Relaxed structures from a DFT study of these cases:
- N on Si's site with added H near the interface of Si3N4 on Si(001)
- N on Si's site near the interface of Si3N4 on Si(001)

They can include metastable forms and reference structures, such as a clean host or a free molecule. Learned potentials proposed many of the starting structures, and made any amorphous part.

A periodic cell (H19N73Si162, charge +2), relaxed in HSE06:
254
Lattice="11.5491 0 0 0 11.5491 0 0.5542 0.4135 28.1478" pbc="T T T"
N 6.846 3.54 0.035
Si 6.547 8.957 0.043
N 11.387 5.04 0.141
N 6.53 10.642 0.131
H 0.035 6.024 0.273
N 4.025 3.971 0.467
N 4.137 0.243 0.584
Si 9.693 0.452 0.819
Si 9.715 8.473 0.948
Si 9.901 4.557 1.001
Si 2.475 3.481 1.155
Si 5.624 3.802 1.214
Si 2.533 11.526 1.243
Si 2.825 7.704 1.351
Si 5.622 11.41 1.419
Si 5.217 7.819 1.561
Si 9.958 2.355 2.231
Si 2.127 5.647 2.365
Si 9.765 6.387 2.393
Si 5.887 5.791 2.525
Si 9.635 10.178 2.496
Si 5.984 1.906 2.575
Si 2.174 9.619 2.582
Si 2.271 1.804 2.708
Si 5.713 9.66 2.938
Si 8.031 2.117 3.731
Si 0.184 6.015 3.712
Si 0.203 2.107 3.792
Si 7.877 6.009 3.791
Si 0.108 9.827 3.772
Si 3.973 5.729 3.904
Si 7.827 9.788 3.963
Si 4.152 1.888 4.064
Si 3.844 9.68 4.237
Si 7.941 4.027 5.128
Si 0.198 4.059 5.114
Si 0.183 0.167 5.187
Si 7.906 0.211 5.225
Si 0.182 7.869 5.16
Si 4.065 3.879 5.315
Si 3.965 7.64 5.343
Si 7.854 7.827 5.272
Si 4.019 11.617 5.497
Si 9.851 3.978 6.515
Si 9.831 0.099 6.588
Si 2.08 3.956 6.57
Si 6.04 3.958 6.581
Si 5.941 7.747 6.648
Si 2.035 7.764 6.637
Si 9.824 7.776 6.569
Si 2.026 0.127 6.688
Si 6.028 0.106 6.685
Si 9.851 2.059 7.901
Si 9.843 5.848 7.945
Si 2.065 2.07 7.986
Si 6.005 2.059 7.982
Si 2.079 5.838 7.983
Si 5.993 5.827 8.022
Si 2.09 9.69 7.98
Si 5.992 9.681 7.992
Si 9.831 9.689 7.951
Si 4.036 2.046 9.292
Si 7.955 2.033 9.29
Si 11.716 2.043 9.346
Si 4.011 5.814 9.345
Si 7.918 9.649 9.344
Si 4.037 9.683 9.318
Si 0.188 5.801 9.358
Si 7.951 5.798 9.353
Si 0.192 9.651 9.353
Si 4.053 11.64 10.608
Si 7.943 11.643 10.605
Si 11.751 11.622 10.632
Si 4.005 3.901 10.742
Si 7.954 3.88 10.745
Si 0.214 7.708 10.731
Si 4.067 7.746 10.703
Si 7.928 7.709 10.717
Si 11.744 3.917 10.772
Si 6.001 11.669 11.912
Si 5.972 3.889 12.034
Si 9.849 11.59 11.983
Si 2.133 11.657 11.967
Si 9.853 7.647 12.1
Si 2.146 7.657 12.105
Si 5.994 7.679 12.073
Si 2.095 3.833 12.178
Si 9.866 3.838 12.165
Si 6.135 9.732 13.196
Si 2.227 9.737 13.281
Si 9.839 9.672 13.336
Si 5.894 1.969 13.365
Si 9.895 1.844 13.463
Si 2.073 1.857 13.548
Si 5.983 5.731 13.493
Si 9.794 5.759 13.539
Si 2.193 5.754 13.565
Si 11.833 9.42 14.504
Si 4.229 9.851 14.472
Si 7.862 1.891 14.585
Si 7.948 9.658 14.702
Si 11.759 5.697 14.839
Si 4.021 2.023 14.86
Si 7.856 5.715 14.932
Si 11.728 1.654 15.016
Si 4.132 5.64 15.006
Si 4.488 7.944 15.709
Si 8.055 11.619 15.994
Si 7.86 3.63 16.114
Si 11.694 3.715 16.126
Si 11.807 7.718 16.11
Si 7.896 7.769 16.127
Si 4.21 11.59 16.062
N 11.619 0.437 16.399
Si 3.975 3.676 16.629
Si 2.55 7.776 16.797
H 9.824 9.729 17.045
N 2.852 11.224 17.114
Si 9.983 0.662 17.235
Si 9.793 3.142 17.343
Si 9.823 8.252 17.336
Si 6.039 8.415 17.445
Si 6.187 11.606 17.415
Si 1.335 0.273 17.695
Si 6.156 3.144 17.687
Si 1.722 3.407 17.812
H 3.21 10.616 17.847
N 6.072 10.015 18.172
N 2.91 7.368 18.367
N 6.294 1.483 18.49
N 1.38 1.811 18.536
H 11.794 7.517 18.627
H 6.406 6.477 18.686
N 5.767 7.269 18.7
N 9.753 4.036 18.895
N 6.598 4.312 18.953
N 1.259 4.667 18.976
H 6.677 9.948 18.999
N 3.971 5.134 19.438
Si 4.278 6.825 19.391
Si 1.506 7.607 19.355
Si 9.934 11.155 19.451
N 11.09 9.836 19.621
Si 8.177 4.086 19.702
Si 9.758 8.722 19.668
Si 11.265 4.342 19.794
Si 1.131 10.428 19.769
Si 0.657 1.482 20.142
N 2.038 9.057 20.147
N 8.68 10.099 20.074
Si 5.306 4.31 20.204
N 10.567 0.899 20.321
Si 6.39 1.704 20.255
Si 2.389 5.106 20.266
H 9.912 1.637 20.567
N 5.061 2.719 20.7
N 7.787 2.652 20.652
N 0.412 3.036 20.698
N 1.736 6.647 20.7
H 3.965 10.447 20.897
N 1.506 11.684 20.916
N 9.171 7.791 20.994
N 8.34 5.084 21.104
N 4.19 7.28 21.124
H 6.008 8.621 21.218
N 10.912 5.185 21.29
Si 2.66 8.005 21.395
N 5.968 0.615 21.549
H 6.503 5.759 21.626
Si 8.273 9.267 21.606
N 5.7 5.145 21.659
Si 9.525 6.209 21.71
N 6.556 9.299 21.742
N 2.976 4.553 21.803
N 3.937 10.516 21.913
Si 8.258 3.634 22.03
Si 11.195 3.603 22.091
Si 4.861 1.852 22.193
Si 4.232 5.809 22.207
Si 5.654 10.643 22.339
Si 2.61 11.609 22.291
N 3.143 1.702 22.377
N 9.749 2.849 22.405
H 11.49 8.896 22.514
Si 2.464 3.234 22.828
H 10.989 11.654 22.825
N 11.244 8.031 22.979
N 2.337 8.277 22.977
N 0.79 3.146 23.232
N 8.932 9.602 23.211
N 9.244 6.473 23.434
N 7.957 3.861 23.733
N 5.414 2.084 23.84
Si 1.085 7.528 23.825
Si 9.778 8.14 23.82
N 2.075 10.962 23.839
N 10.856 11.584 23.832
N 8.197 1.006 23.885
Si 9.081 2.474 23.936
N 4.183 6.055 23.912
N 6.029 10.878 24.034
N 1.354 5.896 24.07
Si 9.195 11.135 24.191
H 4.366 7.975 24.258
Si 2.629 9.358 24.277
N 3.066 3.624 24.361
Si 6.564 0.935 24.479
H 0.583 5.414 24.527
Si 8.358 5.377 24.507
N 4.253 8.904 24.654
Si 2.799 5.293 24.759
Si 0.758 11.624 24.801
Si 11.974 2.831 24.856
N 7.01 6.347 24.904
Si 5.453 5.712 25.024
N 10.269 2.593 25.08
Si 4.427 2.856 25.078
N 1.367 8.521 25.231
Si 5.521 9.813 25.302
N 10.075 8.458 25.528
N 1.261 1.563 25.556
N 5.194 4.208 25.784
N 11.932 4.177 25.906
N 8.771 10.873 25.858
N 9.092 4.946 26.031
N 6.553 1.05 26.218
Si 11.644 9.089 26.224
N 11.863 10.768 26.155
N 3.899 1.78 26.323
Si 10.296 3.797 26.265
N 6.957 8.872 26.294
Si 8.796 9.262 26.352
N 2.785 5.399 26.502
Si 6.741 7.111 26.465
N 4.716 10.619 26.534
N 5.155 6.577 26.574
Si 5.009 0.674 27.011
Si 2.283 1.76 26.962
H 3.993 10.087 26.996
Si 7.975 0.411 27.053
Si 4.413 5.114 27.081
Si 1.4 4.622 27.182
H 10.243 3.279 27.635
Si 8.553 5.111 27.701
N 7.748 6.606 27.718
Si 11.981 11.093 27.836
N 9.018 1.331 27.929
N 2.043 3.224 27.951
N 11.594 9.26 27.998
N 2.014 11.915 28.008
H 7.752 2.992 28.129
H 8.355 7.333 28.084
H 2.991 8.286 28.07
N 8.832 9.013 28.055

A periodic cell (H19N73Si162, charge +2), relaxed in HSE06:
254
Lattice="11.5491 0 0 0 11.5491 0 0.5542 0.4135 28.1478" pbc="T T T"
N 6.844 3.538 0.03
Si 6.545 8.956 0.041
N 11.387 5.035 0.126
N 6.524 10.642 0.123
H 0.039 6.017 0.264
N 4.025 3.97 0.46
N 4.135 0.244 0.576
Si 9.689 0.447 0.823
Si 9.905 4.551 0.992
Si 9.71 8.47 0.952
Si 2.475 3.481 1.149
Si 5.624 3.803 1.211
Si 2.532 11.528 1.241
Si 2.824 7.708 1.357
Si 5.62 11.411 1.415
Si 5.217 7.82 1.563
Si 9.958 2.352 2.232
Si 2.128 5.649 2.366
Si 9.765 6.379 2.389
Si 5.888 5.79 2.525
Si 9.632 10.175 2.503
Si 5.983 1.907 2.574
Si 2.174 9.624 2.59
Si 2.272 1.806 2.707
Si 5.714 9.664 2.939
Si 8.03 2.118 3.734
Si 0.184 6.015 3.713
Si 0.204 2.107 3.793
Si 7.878 6.008 3.792
Si 0.107 9.828 3.782
Si 3.974 5.731 3.906
Si 7.825 9.79 3.973
Si 4.152 1.889 4.066
Si 3.849 9.684 4.245
Si 7.942 4.028 5.132
Si 0.2 4.059 5.116
Si 0.182 0.171 5.196
Si 7.906 0.216 5.235
Si 0.179 7.866 5.168
Si 4.067 3.88 5.317
Si 3.967 7.641 5.35
Si 7.854 7.824 5.279
Si 4.023 11.623 5.506
Si 9.853 3.979 6.518
Si 9.831 0.105 6.602
Si 2.082 3.959 6.572
Si 6.041 3.961 6.585
Si 2.036 7.762 6.643
Si 9.822 7.77 6.584
Si 2.029 0.132 6.697
Si 6.032 0.115 6.703
Si 5.943 7.745 6.66
Si 9.853 2.07 7.915
Si 2.07 2.078 7.994
Si 6.011 2.075 8
Si 2.08 5.836 7.993
Si 5.994 5.822 8.037
Si 9.841 5.836 7.963
Si 2.092 9.691 7.984
Si 5.996 9.682 8.003
Si 9.831 9.69 7.958
Si 4.038 2.061 9.306
Si 7.962 2.06 9.314
Si 4.037 9.684 9.325
Si 11.722 2.053 9.357
Si 0.19 5.793 9.372
Si 4.012 5.81 9.359
Si 7.949 5.781 9.378
Si 0.194 9.65 9.357
Si 7.923 9.65 9.358
Si 0.209 11.625 10.63
Si 4.057 11.649 10.607
Si 7.946 11.66 10.601
Si 0.218 7.705 10.735
Si 4.071 7.745 10.709
Si 7.937 7.699 10.723
Si 3.997 3.906 10.775
Si 7.947 3.882 10.818
Si 11.75 3.917 10.802
Si 6.006 11.678 11.907
Si 9.852 11.607 11.973
Si 2.139 11.657 11.964
Si 5.94 3.881 12.103
Si 2.148 7.647 12.108
Si 9.863 7.644 12.112
Si 6.003 7.667 12.071
Si 2.092 3.842 12.229
Si 9.892 3.868 12.224
Si 6.184 9.732 13.159
Si 2.259 9.735 13.262
Si 9.845 9.689 13.311
Si 5.841 1.927 13.418
Si 9.891 1.841 13.479
Si 5.967 5.752 13.535
Si 2.062 1.835 13.571
Si 2.195 5.772 13.613
Si 9.862 5.799 13.618
Si 0.296 9.399 14.431
Si 4.291 9.77 14.421
Si 7.844 1.898 14.575
Si 7.965 9.659 14.693
Si 7.872 5.741 14.932
Si 11.719 1.634 15.045
Si 3.958 1.873 14.964
Si 11.827 5.828 14.986
Si 4.12 5.708 15.056
Si 4.381 7.971 15.805
Si 7.993 11.629 15.976
Si 7.86 3.645 16.094
Si 11.695 3.715 16.127
Si 7.909 7.781 16.129
Si 4.091 11.345 16.144
Si 0.409 7.937 16.231
N 11.6 0.461 16.494
Si 4.011 3.677 16.578
Si 2.634 8.752 17.027
N 2.675 10.628 17.04
H 9.718 9.784 17.106
Si 9.92 0.666 17.244
Si 9.784 3.147 17.332
Si 9.844 8.296 17.309
Si 6.056 8.431 17.446
Si 6.127 11.572 17.432
Si 6.162 3.147 17.668
Si 1.81 3.456 17.728
Si 1.323 11.56 17.672
N 6.154 10.009 18.209
N 2.979 7.66 18.38
N 6.267 1.483 18.471
N 1.686 1.682 18.535
H 11.806 7.484 18.633
H 6.399 6.476 18.679
N 5.801 7.297 18.72
N 9.758 4.042 18.881
N 6.605 4.32 18.928
N 1.297 4.621 18.949
H 2.609 1.562 18.971
H 6.842 9.951 18.972
Si 1.539 7.64 19.321
N 3.984 5.208 19.394
Si 4.267 6.929 19.359
Si 9.868 11.134 19.419
Si 9.713 8.7 19.648
N 11.029 9.838 19.632
Si 8.178 4.095 19.684
Si 11.279 4.343 19.757
Si 1.06 10.396 19.834
N 8.63 10.086 20.072
N 10.538 0.906 20.245
Si 0.62 1.429 20.2
Si 6.376 1.718 20.23
Si 5.304 4.351 20.166
Si 2.428 5.115 20.224
N 1.923 9.053 20.269
H 9.892 1.677 20.406
N 7.785 2.652 20.624
N 0.413 3.01 20.645
N 1.75 6.628 20.641
N 5.048 2.747 20.668
H 3.934 10.398 20.908
N 9.158 7.783 20.995
N 1.472 11.676 20.954
N 8.352 5.078 21.092
N 4.183 7.303 21.132
H 6.003 8.657 21.178
N 10.927 5.17 21.261
Si 2.63 7.969 21.413
N 5.954 0.63 21.526
N 5.711 5.161 21.631
H 6.502 5.79 21.589
Si 8.257 9.256 21.611
Si 9.533 6.202 21.7
N 2.993 4.553 21.769
N 6.543 9.295 21.758
N 3.933 10.523 21.919
Si 8.262 3.626 22.008
Si 11.198 3.591 22.056
Si 4.861 1.87 22.172
Si 4.246 5.829 22.188
N 3.142 1.705 22.349
Si 5.651 10.653 22.33
Si 2.618 11.605 22.316
N 9.755 2.836 22.376
H 11.499 8.875 22.505
Si 2.472 3.245 22.804
H 10.998 11.606 22.826
N 11.245 8.019 22.98
N 2.339 8.242 23
N 0.795 3.139 23.195
N 8.928 9.592 23.21
N 9.254 6.459 23.426
N 7.966 3.85 23.712
N 5.411 2.087 23.823
Si 1.077 7.516 23.843
Si 9.778 8.132 23.817
N 2.074 10.95 23.848
N 10.855 11.566 23.831
N 8.198 1.001 23.872
Si 9.089 2.465 23.912
N 4.191 6.046 23.898
N 6.025 10.886 24.025
N 1.352 5.883 24.065
H 4.378 7.977 24.244
Si 9.19 11.126 24.188
N 3.063 3.62 24.343
Si 2.63 9.34 24.284
Si 6.564 0.94 24.469
H 0.591 5.394 24.531
Si 8.362 5.364 24.496
Si 2.805 5.29 24.747
N 4.257 8.898 24.655
Si 11.984 2.829 24.83
Si 0.753 11.616 24.806
N 7.016 6.338 24.893
Si 5.457 5.706 25.013
N 10.28 2.588 25.052
Si 4.425 2.853 25.066
N 1.361 8.513 25.243
Si 5.523 9.814 25.294
N 1.263 1.559 25.542
N 10.072 8.454 25.527
N 5.193 4.202 25.773
N 11.937 4.168 25.89
N 8.765 10.869 25.853
N 9.093 4.926 26.019
N 6.553 1.055 26.208
Si 10.302 3.782 26.25
Si 11.638 9.087 26.232
N 11.856 10.767 26.161
N 3.897 1.778 26.31
N 6.957 8.868 26.286
Si 8.792 9.259 26.35
N 2.788 5.393 26.489
Si 6.746 7.106 26.454
N 4.717 10.621 26.525
N 5.161 6.571 26.563
Si 7.973 0.41 27.049
Si 5.01 0.675 27.004
Si 2.283 1.757 26.954
H 4.011 10.082 27.005
Si 4.417 5.109 27.071
Si 1.402 4.617 27.169
H 10.254 3.262 27.618
Si 8.557 5.102 27.691
N 7.758 6.601 27.702
Si 11.978 11.091 27.843
N 9.019 1.324 27.925
N 2.045 3.222 27.941
N 11.59 9.258 28.003
N 2.012 11.915 28.003
H 7.748 2.989 28.126
H 8.359 7.328 28.077
H 2.992 8.294 28.075
N 8.83 9.014 28.054

A periodic cell (H19N73Si162, charge +1, net moment 1 μB), relaxed in HSE06:
254
Lattice="11.5491 0 0 0 11.5491 0 0.5542 0.4135 28.1478" pbc="T T T"
N 6.845 3.542 0.031
Si 6.549 8.957 0.044
N 11.385 5.041 0.141
N 6.529 10.641 0.129
H 0.041 6.021 0.287
N 4.025 3.97 0.466
N 4.136 0.242 0.581
Si 9.692 0.449 0.821
Si 9.717 8.472 0.948
Si 9.901 4.555 1.002
Si 2.475 3.48 1.156
Si 5.625 3.8 1.214
Si 2.532 11.524 1.242
Si 2.826 7.7 1.351
Si 5.62 11.408 1.419
Si 5.218 7.815 1.561
Si 9.96 2.349 2.231
Si 2.127 5.643 2.367
Si 9.766 6.382 2.395
Si 5.888 5.786 2.526
Si 9.637 10.173 2.498
Si 5.985 1.902 2.573
Si 2.174 9.616 2.581
Si 2.27 1.799 2.705
Si 5.714 9.657 2.937
Si 8.034 2.106 3.727
Si 0.185 6.006 3.716
Si 0.203 2.098 3.792
Si 7.878 6 3.792
Si 0.11 9.819 3.775
Si 3.974 5.72 3.906
Si 7.828 9.78 3.963
Si 4.15 1.877 4.06
Si 3.845 9.671 4.237
Si 0.199 4.046 5.116
Si 7.945 4.011 5.124
Si 0.184 0.158 5.19
Si 7.908 0.202 5.226
Si 0.184 7.86 5.164
Si 4.064 3.863 5.311
Si 3.966 7.632 5.345
Si 7.856 7.818 5.273
Si 4.019 11.608 5.497
Si 9.852 3.964 6.517
Si 2.081 3.942 6.571
Si 6.042 3.933 6.567
Si 5.943 7.733 6.648
Si 2.038 7.752 6.641
Si 9.826 7.765 6.573
Si 9.832 11.636 6.592
Si 2.029 0.115 6.692
Si 6.03 11.641 6.685
Si 9.853 2.046 7.907
Si 9.846 5.833 7.947
Si 6.007 2.043 7.984
Si 2.066 2.056 7.992
Si 2.083 5.822 7.984
Si 5.998 5.795 8.001
Si 2.091 9.679 7.986
Si 5.995 9.669 7.992
Si 9.833 9.678 7.957
Si 4.038 2.026 9.299
Si 7.956 2.013 9.297
Si 4.031 5.788 9.326
Si 7.942 5.777 9.34
Si 7.918 9.632 9.347
Si 4.042 9.665 9.321
Si 11.718 2.024 9.355
Si 0.19 5.79 9.361
Si 0.193 9.637 9.362
Si 4.048 11.621 10.618
Si 7.95 11.624 10.617
Si 11.752 11.607 10.648
Si 4.006 3.885 10.743
Si 7.958 3.865 10.747
Si 0.218 7.69 10.736
Si 4.077 7.708 10.679
Si 7.929 7.68 10.704
Si 11.745 3.905 10.774
Si 6.002 11.651 11.917
Si 5.975 3.88 12.036
Si 2.135 11.614 11.988
Si 9.849 11.551 12.005
Si 2.179 7.648 12.075
Si 9.836 7.643 12.086
Si 5.996 7.673 12.062
Si 2.095 3.821 12.185
Si 9.868 3.825 12.172
Si 6.131 9.719 13.211
Si 9.881 9.618 13.341
Si 2.192 9.666 13.27
Si 5.899 1.959 13.367
Si 9.903 1.825 13.466
Si 5.984 5.731 13.488
Si 9.8 5.756 13.532
Si 2.067 1.837 13.55
Si 2.187 5.753 13.555
Si 4.197 9.848 14.451
Si 7.869 1.891 14.589
Si 0.292 9.575 14.606
Si 7.974 9.66 14.686
Si 4.02 2.019 14.857
Si 7.859 5.727 14.924
Si 11.759 5.72 14.853
Si 11.729 1.659 15.037
Si 4.128 5.649 14.995
Si 4.472 7.954 15.711
Si 8.068 11.617 15.997
Si 7.855 3.644 16.107
Si 11.691 3.728 16.123
Si 7.898 7.78 16.129
Si 11.803 7.753 16.069
Si 4.206 11.584 16.053
N 11.617 0.523 16.471
Si 3.972 3.685 16.615
Si 2.53 7.771 16.791
H 9.827 9.727 17.067
N 2.856 11.252 17.128
Si 9.977 0.698 17.258
Si 9.784 3.166 17.343
Si 9.836 8.245 17.332
Si 6.035 8.419 17.433
Si 6.188 11.608 17.403
Si 1.344 0.308 17.715
Si 6.15 3.153 17.678
Si 1.721 3.423 17.815
H 3.209 10.634 17.854
N 6.072 10.019 18.168
N 2.903 7.38 18.37
N 6.289 1.49 18.486
N 1.417 1.837 18.572
H 11.784 7.537 18.641
H 6.401 6.487 18.685
N 5.762 7.279 18.701
N 9.748 4.06 18.9
N 6.593 4.32 18.952
N 1.253 4.686 18.979
H 6.697 9.951 18.979
N 3.966 5.146 19.444
Si 4.272 6.838 19.385
Si 1.502 7.622 19.356
Si 9.934 11.173 19.456
N 11.089 9.854 19.633
Si 8.172 4.1 19.7
Si 9.759 8.733 19.66
Si 11.261 4.36 19.794
Si 1.131 10.446 19.773
N 8.68 10.113 20.08
Si 0.666 1.499 20.153
Si 6.387 1.714 20.246
Si 5.302 4.32 20.201
N 2.036 9.072 20.156
N 10.575 0.912 20.336
Si 2.382 5.121 20.266
H 9.918 1.662 20.535
N 5.059 2.729 20.701
N 7.783 2.664 20.652
N 0.407 3.055 20.703
N 1.732 6.661 20.705
H 3.958 10.447 20.905
N 1.503 11.695 20.935
N 9.172 7.806 20.998
N 8.332 5.097 21.107
N 4.188 7.29 21.125
H 6.016 8.646 21.196
N 10.907 5.2 21.295
Si 2.657 8.015 21.394
N 5.969 0.626 21.549
H 6.495 5.768 21.623
Si 8.276 9.279 21.602
N 5.697 5.15 21.662
Si 9.519 6.222 21.708
N 6.558 9.307 21.747
N 2.969 4.565 21.806
N 3.939 10.527 21.92
Si 8.252 3.645 22.028
Si 11.191 3.62 22.092
Si 4.861 1.862 22.191
Si 4.228 5.82 22.204
Si 5.657 10.653 22.336
Si 2.611 11.619 22.296
N 3.145 1.712 22.383
N 9.746 2.865 22.409
H 11.489 8.897 22.502
Si 2.461 3.244 22.827
H 10.989 11.667 22.825
N 11.245 8.041 22.983
N 2.338 8.285 22.98
N 0.786 3.156 23.233
N 8.931 9.612 23.214
N 9.241 6.483 23.435
N 7.95 3.869 23.736
N 5.414 2.09 23.841
Si 1.086 7.538 23.825
Si 9.777 8.149 23.817
N 2.079 10.97 23.847
N 10.857 11.592 23.832
N 8.197 1.014 23.887
Si 9.078 2.485 23.935
N 4.182 6.062 23.913
N 6.03 10.886 24.034
N 1.352 5.906 24.075
Si 9.195 11.142 24.19
H 4.368 7.981 24.254
Si 2.631 9.365 24.278
N 3.063 3.63 24.362
Si 6.564 0.942 24.479
H 0.581 5.424 24.53
Si 8.356 5.384 24.506
N 4.255 8.908 24.655
Si 2.798 5.3 24.759
Si 0.757 11.629 24.802
Si 11.971 2.837 24.855
N 7.007 6.352 24.905
Si 5.45 5.716 25.023
N 10.266 2.599 25.08
Si 4.424 2.861 25.076
N 1.369 8.527 25.233
Si 5.522 9.818 25.299
N 10.075 8.462 25.528
N 1.258 1.568 25.557
N 5.192 4.212 25.784
N 11.93 4.181 25.908
N 8.77 10.876 25.858
N 9.092 4.952 26.03
N 6.553 1.056 26.219
Si 11.643 9.093 26.223
N 11.858 10.773 26.155
N 3.898 1.784 26.321
Si 10.295 3.803 26.265
N 6.958 8.875 26.293
Si 8.796 9.265 26.351
N 2.784 5.403 26.503
Si 6.74 7.115 26.465
N 4.717 10.623 26.531
N 5.154 6.58 26.576
Si 5.008 0.677 27.01
Si 2.282 1.762 26.961
H 4.003 10.087 27.003
Si 7.974 0.412 27.054
Si 4.413 5.117 27.081
Si 1.4 4.625 27.182
H 10.238 3.28 27.633
Si 8.553 5.113 27.701
N 7.748 6.608 27.717
Si 11.979 11.095 27.836
N 9.018 1.329 27.93
N 2.043 3.226 27.949
N 11.595 9.261 27.996
N 2.013 11.916 28.004
H 7.751 2.993 28.126
H 8.356 7.335 28.083
H 2.993 8.28 28.069
N 8.834 9.014 28.055
